First-principles data

## amorphous Si3N4 with 4.3 NH2 and 4.3 NH per nm², carrying the product of Ru(PhEt)(Et-chd) → Ru(PhEt)* + Et-chd, H2 adsorbed, 1.16 nm² cell
transition-state theory on optB88-vdW//r2SCAN+rVV10 results
remark: not checked against measurements; includes a rearrangement of the surface; one patch of a glass that a learned potential made; the precursor's own reaction is doubtful; the reference surface relaxed to a lower form; the slab has a lower form
log10 k_des (k_des in s⁻¹) for desorption of the intact molecule at 450 °C: 13.0

## clean TiN(100), (cyclopentadienyl)tris(dimethylamido)zirconium adsorbed on a full inhibitor layer of aniline (bound by aniline → C6H6N* + ½ H2; 4.5 per nm²), less one molecule per cell,, 1.78 nm² cell
transition-state theory on rev-vdW-DF2//r2SCAN+rVV10 results
remark: not checked against measurements; with estimated vibrations
log10 k_des (k_des in s⁻¹) for desorption of the intact molecule at 150 °C: 11.9

## methylated amorphous SiO2 (a model of SiOCH), with 2.8 Si-CH3 and 1.4 OH per nm², carrying the product of O-H* + Ru(acac)2(CO)2 → O-Ru(acac)(CO)2* + Hacac, H2 adsorbed, 1.45 nm² cell
transition-state theory on optB88-vdW//r2SCAN+rVV10 results
remark: not checked against measurements; one patch of a glass that a learned potential made; the slab may have a lower form
log10 k_des (k_des in s⁻¹) for desorption of the intact molecule at 150 °C: 12.5

## O-precovered Mo(110) (θ = 0.5 ML, threefold hollows, 2×1 structure), MoO2Cl2 adsorbed on a full inhibitor layer of aniline (bound by aniline → C6H6N* + ½ H2; 3.9 per nm²), 1.82 nm² cell
transition-state theory on r2SCAN+rVV10 results
remark: not checked against measurements; with estimated vibrations
log10 k_des (k_des in s⁻¹) for desorption of the intact molecule at 250 °C: 12.4

## aminated m-HfO2(001) (3.8 μ-NH2 and 3.8 μ-OH per nm²), HfCl4 adsorbed on a full inhibitor layer of aniline (bound by aniline + NH2* → C6H6N* + NH3; 3.8 per nm²), 1.06 nm² cell
transition-state theory on rev-vdW-DF2//r2SCAN+rVV10 results
remark: not checked against measurements; the slab has a lower form; with estimated vibrations
log10 k_des (k_des in s⁻¹) for desorption of the intact molecule at 150 °C: 12.2

## bare Ru(0001), dimethylbis(methylcyclopentadienyl)hafnium adsorbed on a full inhibitor layer of butanethiol (bound by BuSH → C4H9S* + ½ H2; 5.7 per nm²), less one molecule per cell,, 1.57 nm² cell
transition-state theory on rev-vdW-DF2//r2SCAN+rVV10 results
remark: not checked against measurements; with estimated vibrations
log10 k_des (k_des in s⁻¹) for desorption of the intact molecule at 150 °C: 12.2

## amorphous MoO3 with 4.1 OH per nm² (a model of molybdenum's native oxide), carrying the product of O-H* + Ru(dmpd)2 → O-Ru(dmpd)* + Hdmpd, H2 adsorbed, 1.46 nm² cell
transition-state theory on optB88-vdW//r2SCAN+rVV10 results
remark: not checked against measurements; one patch of a glass that a learned potential made; the precursor's own reaction is doubtful
log10 k_des (k_des in s⁻¹) for desorption of the intact molecule at 150 °C: 12.7
log10 k_des (k_des in s⁻¹) for desorption of the intact molecule at 250 °C: 12.9
log10 k_des (k_des in s⁻¹) for desorption of the intact molecule at 350 °C: 13.0
log10 k_des (k_des in s⁻¹) for desorption of the intact molecule at 450 °C: 13.0

## Si(100)-(2×1) surface with one NH2 and one H per dimer and all NH2 groups aligned on one side of the row, tricarbonyl(trimethylenemethane)ruthenium adsorbed, 1.18 nm² cell
transition-state theory on optB88-vdW//r2SCAN+rVV10 results
remark: not checked against measurements
log10 k_des (k_des in s⁻¹) for desorption of the intact molecule at 150 °C: 10.8
log10 k_des (k_des in s⁻¹) for desorption of the intact molecule at 250 °C: 12.0
log10 k_des (k_des in s⁻¹) for desorption of the intact molecule at 350 °C: 12.8

## hydrogen-passivated Si0.5Ge0.5(100)-(2×1) surface with a single H on every dimer atom, B2H6 adsorbed, 1.22 nm² cell
transition-state theory on ωB97M-V//r2SCAN+rVV10 results
remark: not checked against measurements; one random arrangement of the alloy
log10 k_des (k_des in s⁻¹) for desorption of the intact molecule at 150 °C: 12.3
log10 k_des (k_des in s⁻¹) for desorption of the intact molecule at 250 °C: 12.7
log10 k_des (k_des in s⁻¹) for desorption of the intact molecule at 350 °C: 13.0
log10 k_des (k_des in s⁻¹) for desorption of the intact molecule at 450 °C: 13.1

## bare Cu(111), tricarbonyl(trimethylenemethane)ruthenium adsorbed on a full inhibitor layer of trichloro(propyl)silane (bound by Si(nPr)Cl3 → SiC3H7Cl2* + Cl*; 2.0 per nm²), less one molecule per cell,, 1.48 nm² cell
transition-state theory on optB88-vdW//r2SCAN+rVV10 results
remark: not checked against measurements; with estimated vibrations
log10 k_des (k_des in s⁻¹) for desorption of the intact molecule at 150 °C: 10.4
log10 k_des (k_des in s⁻¹) for desorption of the intact molecule at 250 °C: 11.9
log10 k_des (k_des in s⁻¹) for desorption of the intact molecule at 350 °C: 12.8

## amorphous Ta2O5 with 4.7 OH per nm², carrying the product of O-H* + Mo(NtBu)2(NMe2)2 → O-Mo(NtBu)2(NMe2)* + HNMe2, H2 adsorbed, 1.27 nm² cell
transition-state theory on HSE06-D3(BJ)//r2SCAN+rVV10 results
remark: not checked against measurements; one patch of a glass that a learned potential made; the reference surface relaxed to a lower form; the slab has a lower form
log10 k_des (k_des in s⁻¹) for desorption of the intact molecule at 150 °C: 12.9
log10 k_des (k_des in s⁻¹) for desorption of the intact molecule at 250 °C: 12.9
log10 k_des (k_des in s⁻¹) for desorption of the intact molecule at 350 °C: 12.9
log10 k_des (k_des in s⁻¹) for desorption of the intact molecule at 450 °C: 12.8

## bare Co(0001), H2 adsorbed on a full inhibitor layer of acetylacetone (enol) (bound by Hacac → C5H7O2* + ½ H2; 2.7 per nm²), 1.47 nm² cell
transition-state theory on optB88-vdW//r2SCAN+rVV10 results
remark: r2SCAN+rVV10 missed its lab check on layers' densities and losses
log10 k_des (k_des in s⁻¹) for desorption of the intact molecule at 250 °C: 13.0
log10 k_des (k_des in s⁻¹) for desorption of the intact molecule at 350 °C: 13.0
log10 k_des (k_des in s⁻¹) for desorption of the intact molecule at 450 °C: 13.0